Simulation summary

With DFT-LDA, we obtain for Ta5TiC6 (space group C2/m) an average DOS within approximately ±0.4 eV of the Fermi level of 0.313 states/eV per atom.
Calculations on Sn2Ge2SeS2Te (space group Pm) (+0.8% uniaxial strain along [001]) with PBE0@PBE yield a calculated E$_g$^dir of 1.579 eV.
With MACE-MPA-0 (machine-learned potential), we obtain for Ba3SrTaNbS9 (space group P3m1) a formation enthalpy of -1.50 eV/atom.
Calculations on anti-CdI2-type dititanium monoxide (at 6 GPa) with LAK yield an average DOS within approximately ±0.2 eV of the Fermi level of 0.304 states/eV per atom and an avg. Fermi velocity v$_F$ of 4.256 10⁵ m/s.
Calculations on Ta$_2$Nb$_2$AsBi$_3$ (space group C2, no. 5) with DFT-LDA yield an average DOS within approximately ±0.2 eV of the Fermi level of 0.276 states/eV per atom.
With PET-MAD-S 1.6 (machine-learned potential), we obtain for KYPt2Sb2 (space group Pmm2) (remark: without LO-TO splitting) an ω$_{max}$(Γ) of 214 cm-1.
With r²SCAN, we obtain for Pb$_2$OF$_2$ (space group Cmmm, no. 65) a formation enthalpy of -1.89 eV/atom.
With r²SCAN, we obtain for a two-dimensional structure of GeSc$_2$Se$_2$Te$_2$ (remark: doubtful: it includes the strain energy of another functional's geometry) a formation enthalpy of -1.22 eV/atom.
Calculations on indium metal (In) (space group Fm$\bar{3}$m, no. 225) with optB86b-vdW yield an average DOS within approximately ±0.2 eV of the Fermi level of 0.464 states/eV per atom, an avg. Fermi velocity v$_F$ of 14.04 10⁵ m/s, an elastic stiffness constant C$_{11}$ of 39.78 GPa, an elastic stiffness constant C$_{12}$ of 39.64 GPa and an elastic stiffness constant C$_{44}$ of 10.00 GPa.
With GGA-PBEsol, we obtain for Al$_2$CoTa (space group Fmmm, no. 69) (-0.8% uniaxial strain along [010]) a d$_{max}$ from Al to its first coordination shell of 2.756 Å and a mean transverse strain ε$_{trans}$ of 0.219 %.
Calculations on WSeTe (space group P$\bar{6}$m2, no. 187) with PBE+D3(BJ) yield a density of 9.841 g/cc, a mean NN distance of 2.633 Å, an a-axis lattice constant of 3.385 Å, a unit cell dimension c of 13.28 Å and a W-site bond length averaged over the 6 nearest neighbours of 2.633 Å.
Calculations on Ni$_2$PtFe (space group Cmmm, no. 65) with revPBE yield an average DOS within approximately ±0.2 eV of the Fermi level of 1.001 states/eV per atom, an avg. Fermi velocity v$_F$ of 2.885 10⁵ m/s, a spin polarisation near the Fermi level of -61.28 % and a highest spin magnetic moment among all atomic sites of 2.962 Bohr magnetons.
With PW91, we obtain for SnGe3Se2S2 (space group Pm) (+3% biaxial strain in the (001) plane, other dimensions held) a CBM effective mass of 0.30 m_e.
Calculations on GeSi2O6 (space group C222) with vdW-DF-cx yield an average volume per atom of 14.7 Å3/atom.
With DFT-LDA, we obtain for half-Heusler yttrium platinum bismuth (-1.5% biaxial strain in the (111) plane) a min. optical phonon freq. at Γ (imag. as negative) of 127.1 cm-1.
With GGA-PBEsol, we obtain for AgLiCl$_2$ (space group R$\bar{3}$m, no. 166) (-2% uniaxial strain along [0001]) an average volume per atom of 18.4 Å3/atom.
Calculations on InAuS$_2$ (space group P3m1, no. 156) with r²SCAN (remark: doubtful) yield an avg. Fermi velocity v$_F$ of 3.948 10⁵ m/s.
With vdW-DF-C09, we obtain for ordered Mg$_{0.25}$Cd$_{0.5}$Zn$_{0.25}$Se (space group Cm, no. 8) a hole effective mass m$_h$* harmonically averaged over directions of 0.267 m_e.
Calculations on ordered Sn$_{0.5}$Si$_{0.5}$O$_2$ (space group C222$_1$, no. 20) with MACE-MPA-0+D3(BJ) (machine-learned potential) yield a formation enthalpy of -2.24 eV/atom.
Calculations on VMoS$_3$Te (space group P3m1, no. 156) (+2.4% biaxial strain in the (0001) plane) with DFT-LDA (remark: doubtful: the average over energy may be far from the value at the Fermi level itself, and can even change the other way) yield an average DOS within approximately ±0.2 eV of the Fermi level of 0.530 states/eV per atom and a spin polarisation near the Fermi level of -27.25 %.
With SCAN, we obtain for Fe4MgPb (space group P-6m2) (at 10 GPa) an average DOS within approximately ±0.2 eV of the Fermi level of 0.656 states/eV per atom, a spin polarisation near the Fermi level of -55.07 % and a highest spin magnetic moment among all atomic sites of 2.748 Bohr magnetons.
With PBEsol+D3(BJ), we obtain for ordered ZnS$_{0.75}$Se$_{0.25}$ (space group Pm, no. 6) an average volume per atom of 19.4 Å3/atom.
Calculations on ZnSrF$_4$ (space group P4/mmm, no. 123) with GGA-PBEsol yield an ε$_s$ of 40.0.
Calculations on Zr$_3$Sr$_2$BaO$_9$ (space group P$\bar{3}$m1, no. 164) (on the lattice of BaSr2Ti3O9) with HSE yield a calculated E$_g$^dir of 5.248 eV.